First-principles data

Formula	Case	Functional	Remark	Initial-state O 1s binding-energy shift (relative to its element's mean in the defect-free film) [eV]	Initial-state O 1s binding-energy shift (relative to the same atom without the defect) [eV]
amorphous mixed oxide of indium, gallium and zinc in the atomic proportions 1:3:6	O atom (bonded to 1 In and 2 Zn; 3.29 Å from the defect) at an O vacancy (charge 0; the missing O was bonded to 1 Ga and 2 Zn; nearest metals Zn at 1.6 Å, Ga at 1.6 Å, Zn at 2.2 Å, Zn at 2.6 Å and Ga at 3.3 Å)	DFT (r2SCAN)	not checked against measurements; a learned potential made the glass; with the core hole its sign may differ	-0.08	-0.29
amorphous In-Ga-Zn oxide (In:Ga:Zn = 4:1:1)	O atom (bonded to 3 In and 1 Zn; 3.43 Å from the defect) at interstitial H (charge +1; as a hydroxyl; nearest metals In at 2.5 Å, In at 2.6 Å, In at 2.8 Å, Ga at 3.1 Å and In at 3.1 Å)	DFT (r2SCAN)	not checked against measurements; a learned potential made the glass; without the cell's charged background, about 0.2 eV higher per unit of positive charge; with the core hole its sign may differ	0.06	0.14
a-InZnO (In:Zn = 1:2)	O atom (bonded to 3 In and 2 Zn; to 2 In and 2 Zn without the defect; 3.70 Å from the defect) at an O vacancy holding one H (charge -1; as H on metal; the missing O was bonded to 1 In and 3 Zn; nearest metals In at 1.9 Å, Zn at 1.9 Å, Zn at 2.3 Å, Zn at 2.4 Å and Zn at 3.6 Å)	DFT (r2SCAN)	not checked against measurements; a learned potential made the glass; it may ionize in a larger cell; metals trap two of the electrons, and in HSE06 such forms are almost never as stable as charge +1; without the cell's charged background, about 0.2 eV higher per unit of positive charge; with the core hole its sign may differ	-0.06	-0.03
low-density amorphous structure of InGaZnO$_{4}$ at 5.53 grams per cubic centimetre	O atom (bonded to 1 Ga and 2 Zn; 3.06 Å from the defect) at an O vacancy (charge 0; the missing O was bonded to 1 In, 1 Ga and 1 Zn; nearest metals Zn at 1.4 Å, Ga at 1.7 Å, In at 1.9 Å, Zn at 2.8 Å and Zn at 3.4 Å)	DFT (r2SCAN)	not checked against measurements; a learned potential made the glass; with the core hole its sign may differ	-0.15	0.03
amorphous In-Ga-Zn oxide (In:Ga:Zn = 5:1:3)	O atom (bonded to 3 In and 1 Zn; 3.55 Å from the defect) at interstitial H (charge -1; as a hydroxyl; nearest metals Zn at 2.6 Å, In at 2.8 Å, In at 2.9 Å, In at 3.1 Å and In at 3.1 Å)	DFT (r2SCAN)	not checked against measurements; a learned potential made the glass; metals trap two of the electrons, and in HSE06 such forms are almost never as stable as charge +1; includes a lasting rearrangement of the glass; without the cell's charged background, about 0.2 eV higher per unit of positive charge; with the core hole its sign may differ	0.02	-0.09
amorphous mixed oxide of indium, gallium and zinc in the atomic proportions 3:1:2	O atom (bonded to 2 In and 1 Ga; 2.81 Å from the defect) at an O vacancy (charge +2; the missing O was bonded to 1 In, 1 Ga and 2 Zn; nearest metals Zn at 2.6 Å, Zn at 2.9 Å, Ga at 3.1 Å, In at 3.1 Å and In at 3.4 Å)	DFT (r2SCAN)	not checked against measurements; a learned potential made the glass; includes a lasting rearrangement of the glass; without the cell's charged background, about 0.2 eV higher per unit of positive charge; with the core hole its sign may differ	-0.30	0.08
a-InGaO (In:Ga = 1:2)	O atom (bonded to 3 Ga; 2.88 Å from the defect) at an O vacancy holding two H (charge 0; as two H on metals; the missing O was bonded to 1 In and 2 Ga; nearest metals Ga at 1.9 Å, In at 2.4 Å, In at 3.1 Å, Ga at 3.3 Å and Ga at 3.4 Å)	DFT (r2SCAN)	not checked against measurements; a learned potential made the glass; includes a lasting rearrangement of the glass; with the core hole its sign may differ	0.40	0.13
a-InGaO (In:Ga = 2:1)	O atom (bonded to 1 In and 2 Ga; 2.25 Å from the defect) at interstitial H (charge +1; as a hydroxyl; nearest metals Ga at 2.4 Å, In at 2.7 Å, Ga at 2.8 Å, Ga at 3.0 Å and In at 3.2 Å)	DFT (r2SCAN)	not checked against measurements; a learned potential made the glass; without the cell's charged background, about 0.2 eV higher per unit of positive charge; with the core hole its sign may differ	0.64	0.20
amorphous mixed oxide of indium, gallium and zinc in the atomic proportions 2:1:2	O atom (bonded to 2 Ga and 1 Zn; to 1 In and 2 Ga without the defect; 1.82 Å from the defect) at interstitial H (charge +1; as a hydroxyl; nearest metals In at 2.5 Å, Ga at 2.7 Å, In at 2.7 Å, In at 2.9 Å and Ga at 2.9 Å)	DFT (r2SCAN)	not checked against measurements; a learned potential made the glass; without the cell's charged background, about 0.2 eV higher per unit of positive charge; with the core hole its sign may differ	0.00	-0.02
a-GaZnO (Ga:Zn = 1:5)	O atom (bonded to 2 Ga and 1 Zn; 2.91 Å from the defect) at an O vacancy (charge 0; the missing O was bonded to 2 Ga and 1 Zn; nearest metals Ga at 1.4 Å, Ga at 1.6 Å, Zn at 1.7 Å, Zn at 3.3 Å and Zn at 3.4 Å)	DFT (r2SCAN)	not checked against measurements; a learned potential made the glass; with the core hole its sign may differ	-0.01	-0.03
amorphous mixed oxide of indium, gallium and zinc in the atomic proportions 2:1:1	O atom (bonded to 3 In and 1 Zn; to 2 In and 2 Zn without the defect; 2.60 Å from the defect) at interstitial H (charge +1; as a hydroxyl; nearest metals Zn at 2.4 Å, In at 2.6 Å, Zn at 2.6 Å, Ga at 2.7 Å and In at 2.8 Å)	DFT (r2SCAN)	not checked against measurements; a learned potential made the glass; includes a lasting rearrangement of the glass; without the cell's charged background, about 0.2 eV higher per unit of positive charge; with the core hole its sign may differ	-0.58	-0.42
a-Ga$_{2}$O$_{3}$	O atom (bonded to 2 Ga; 1.63 Å from the defect) at interstitial H (charge +1; as a hydroxyl; nearest metals Ga at 2.4 Å, Ga at 2.4 Å, Ga at 2.7 Å, Ga at 2.7 Å and Ga at 2.7 Å)	DFT (r2SCAN)	not checked against measurements; a learned potential made the glass; without the cell's charged background, about 0.2 eV higher per unit of positive charge; with the core hole its sign may differ	-0.26	0.26
amorphous In-Ga-Zn oxide (In:Ga:Zn = 10:1:1)	O atom (bonded to 3 In; 2.63 Å from the defect) at interstitial H (charge -1; as H on metal; nearest metals In at 1.9 Å, In at 1.9 Å, In at 2.4 Å, Zn at 2.7 Å and In at 3.0 Å)	DFT (r2SCAN)	not checked against measurements; a learned potential made the glass; usually not the lowest form at this charge; without the cell's charged background, about 0.2 eV higher per unit of positive charge; with the core hole its sign may differ	-0.07	0.25
amorphous mixed oxide of indium, gallium and zinc in the atomic proportions 3:1:1	O atom (bonded to 3 In; 3.98 Å from the defect) at an O vacancy holding one H (charge -1; as H on metal; the missing O was bonded to 2 In and 1 Ga; nearest metals Ga at 1.9 Å, In at 2.2 Å, In at 2.5 Å, In at 3.5 Å and In at 3.7 Å)	DFT (r2SCAN)	not checked against measurements; a learned potential made the glass; it may ionize in a larger cell; metals trap two of the electrons, and in HSE06 such forms are almost never as stable as charge +1; without the cell's charged background, about 0.2 eV higher per unit of positive charge; with the core hole its sign may differ	-0.51	0.02
amorphous mixed oxide of indium, gallium and zinc in the atomic proportions 4:2:3	O atom (bonded to 1 In and 2 Ga; 2.74 Å from the defect) at an O vacancy holding one H (charge -1; as H on metal; the missing O was bonded to 2 In and 2 Ga; nearest metals In at 1.5 Å, Zn at 1.7 Å, In at 2.3 Å, Ga at 2.8 Å and Ga at 3.7 Å)	DFT (r2SCAN)	not checked against measurements; a learned potential made the glass; metals trap two of the electrons, and in HSE06 such forms are almost never as stable as charge +1; without the cell's charged background, about 0.2 eV higher per unit of positive charge; with the core hole its sign may differ	0.45	-0.04
a-InZnO (In:Zn = 1:5)	O atom (bonded to 4 Zn; 2.95 Å from the defect) at interstitial H (charge +1; as a hydroxyl; nearest metals Zn at 2.3 Å, Zn at 2.4 Å, Zn at 2.4 Å, Zn at 2.5 Å and Zn at 2.9 Å)	DFT (r2SCAN)	not checked against measurements; a learned potential made the glass; includes a lasting rearrangement of the glass; without the cell's charged background, about 0.2 eV higher per unit of positive charge; with the core hole its sign may differ	-0.02	-0.04
a-GaZnO (Ga:Zn = 5:1)	O atom (bonded to 2 Ga and 1 Zn; 3.19 Å from the defect) at an O vacancy holding one H (charge -1; as H on metal; the missing O was bonded to 2 Ga and 1 Zn; nearest metals Ga at 1.2 Å, Ga at 1.8 Å, Zn at 2.5 Å, Ga at 3.3 Å and Ga at 3.3 Å)	DFT (r2SCAN)	not checked against measurements; a learned potential made the glass; metals trap two of the electrons, and in HSE06 such forms are almost never as stable as charge +1; without the cell's charged background, about 0.2 eV higher per unit of positive charge; with the core hole its sign may differ	-0.74	-0.29
amorphous mixed oxide of indium, gallium and zinc in the atomic proportions 1:4:1	O atom (bonded to 2 Ga and 1 Zn; 3.61 Å from the defect) at an O vacancy (charge 0; the missing O was bonded to 3 Ga; nearest metals Ga at 1.5 Å, Ga at 1.7 Å, Ga at 2.3 Å, Ga at 3.1 Å and Zn at 3.1 Å)	DFT (r2SCAN)	not checked against measurements; a learned potential made the glass; with the core hole its sign may differ	-0.76	-0.13
a-InZnO (In:Zn = 5:1)	O atom (of a hydroxyl; neighbours In at 2.17 Å (which has 6 O), In at 2.17 Å (5 O), In at 2.18 Å (5 O); H at 1.048 Å; 1.05 Å from the defect) at interstitial H (charge -1; as a hydroxyl; nearest metals In at 2.7 Å, In at 2.8 Å, In at 2.8 Å, In at 2.8 Å and In at 2.9 Å)	DFT (r2SCAN)	not checked against measurements; a learned potential made the glass; metals trap two of the electrons, and in HSE06 such forms are almost never as stable as charge +1; includes a lasting rearrangement of the glass; without the cell's charged background, about 0.2 eV higher per unit of positive charge; with the core hole its sign may differ	0.29	0.30
amorphous In-Ga-Zn oxide (In:Ga:Zn = 5:1:6)	O atom (bonded to 2 In and 2 Zn; 2.53 Å from the defect) at an O vacancy holding one H (charge +1; as H on metal; the missing O was bonded to 2 In and 2 Zn; nearest metals Zn at 2.0 Å, In at 2.2 Å, Zn at 2.2 Å, In at 2.3 Å and Ga at 3.7 Å)	DFT (r2SCAN)	not checked against measurements; a learned potential made the glass; without the cell's charged background, about 0.2 eV higher per unit of positive charge; with the core hole its sign may differ	0.16	0.29
a-GaZnO (Ga:Zn = 1:2)	O atom (bonded to 3 Zn; 2.76 Å from the defect) at an O vacancy holding two H (charge 0; as two H on metals; the missing O was bonded to 1 Ga and 3 Zn; nearest metals Zn at 1.6 Å, Ga at 1.9 Å, Zn at 1.9 Å, Zn at 3.0 Å and Zn at 3.2 Å)	DFT (r2SCAN)	not checked against measurements; a learned potential made the glass; with the core hole its sign may differ	-0.66	-0.13
amorphous mixed oxide of indium, gallium and zinc in the atomic proportions 1:1:2	O atom (bonded to 2 In and 1 Zn; to 3 In without the defect; 2.62 Å from the defect) at interstitial H (charge -1; as a hydroxyl; nearest metals Zn at 2.4 Å, Zn at 2.5 Å, Zn at 2.6 Å, In at 2.8 Å and Zn at 3.1 Å)	DFT (r2SCAN)	not checked against measurements; a learned potential made the glass; it may ionize in a larger cell; metals trap two of the electrons, and in HSE06 such forms are almost never as stable as charge +1; without the cell's charged background, about 0.2 eV higher per unit of positive charge; with the core hole its sign may differ	-0.95	-0.39
amorphous mixed oxide of indium, gallium and zinc in the atomic proportions 2:3:1	O atom (bonded to 3 In and 1 Ga; 2.79 Å from the defect) at an O vacancy holding one H (charge -1; as H on metal; the missing O was bonded to 2 In, 1 Ga and 1 Zn; nearest metals In at 1.5 Å, In at 1.8 Å, In at 2.6 Å, In at 2.8 Å and Ga at 3.4 Å)	DFT (r2SCAN)	not checked against measurements; a learned potential made the glass; metals trap two of the electrons, and in HSE06 such forms are almost never as stable as charge +1; without the cell's charged background, about 0.2 eV higher per unit of positive charge; with the core hole its sign may differ	0.46	0.17
amorphous In-Zn oxide (In:Zn = 1:1)	O atom (bonded to 1 In and 3 Zn; 2.78 Å from the defect) at an O vacancy holding one H (charge -1; as H on metal; the missing O was bonded to 3 In and 1 Zn; nearest metals In at 1.7 Å, In at 2.3 Å, In at 2.5 Å, In at 2.5 Å and Zn at 3.5 Å)	DFT (r2SCAN)	not checked against measurements; a learned potential made the glass; it may ionize in a larger cell; metals trap two of the electrons, and in HSE06 such forms are almost never as stable as charge +1; without the cell's charged background, about 0.2 eV higher per unit of positive charge; with the core hole its sign may differ	-0.51	-0.30
amorphous mixed oxide of indium, gallium and zinc in the atomic proportions 1:3:2	O atom (bonded to 1 In and 2 Ga; 2.62 Å from the defect) at an O vacancy holding two H (charge 0; as two H on metals; the missing O was bonded to 1 Ga and 3 Zn; nearest metals Ga at 1.8 Å, Zn at 2.0 Å, Zn at 2.2 Å, Zn at 2.2 Å and Ga at 3.0 Å)	DFT (r2SCAN)	not checked against measurements; a learned potential made the glass; with the core hole its sign may differ	-0.48	0.06
a-InGaO (In:Ga = 1:1)	O atom (bonded to 1 In and 2 Ga; 3.12 Å from the defect) at an O vacancy (charge 0; the missing O was bonded to 2 In and 1 Ga; nearest metals Ga at 1.5 Å, In at 1.7 Å, In at 2.7 Å, Ga at 3.1 Å and Ga at 3.2 Å)	DFT (r2SCAN)	not checked against measurements; a learned potential made the glass; with the core hole its sign may differ	0.29	0.23
amorphous mixed oxide of indium, gallium and zinc in the atomic proportions 2:2:1	O atom (of a hydroxyl; neighbours Ga at 1.83 Å (which has 4 O), In at 2.16 Å (6 O); H at 1.004 Å; 1.0 Å from the defect) at interstitial H (charge +1; as a hydroxyl; nearest metals Ga at 2.3 Å, Ga at 2.5 Å, Ga at 2.6 Å, In at 2.7 Å and In at 3.5 Å)	DFT (r2SCAN)	not checked against measurements; a learned potential made the glass; includes a lasting rearrangement of the glass; without the cell's charged background, about 0.2 eV higher per unit of positive charge; with the core hole its sign may differ	0.70	0.63
amorphous In-Ga-Zn oxide (In:Ga:Zn = 1:2:1)	O atom (bonded to 2 In and 1 Ga; 2.72 Å from the defect) at an O vacancy (charge +2; the missing O was bonded to 1 In and 2 Ga; nearest metals Ga at 2.1 Å, In at 2.4 Å, Ga at 2.5 Å, Ga at 3.2 Å and Ga at 3.4 Å)	DFT (r2SCAN)	not checked against measurements; a learned potential made the glass; without the cell's charged background, about 0.2 eV higher per unit of positive charge; with the core hole its sign may differ	-0.04	0.51